Calculated properties

compound & space group & theory & electron band mass [mₑ] \\
\hline
BaSr$_3$O$_4$ & Cmmm, orthorhombic & r²SCAN & 0.56 \\